DFT results

Calculations on neutral antisite Pd on the Zr sublattice (12-fold site) in PdZr6Te2 in P31m (27-atom supercell) with DFT (PBEsol) yield a density of states within about 0.4 eV of the Fermi level of 0.727 states/eV per atom. Calculations on LaGa3 in P63/mmc with DFT (LDA) yield a density of states within about 0.4 eV of the Fermi level of 0.325 states/eV per atom. With DFT (PBEsol), we obtain for Sb2NiCS2 in Cm a density of states within about 0.4 eV of the Fermi level of 0.528 states/eV per atom. With DFT (r2SCAN), we obtain for Ga2Cu7Ca3 in C2/m a density of states within about 0.4 eV of the Fermi level of 0.444 states/eV per atom.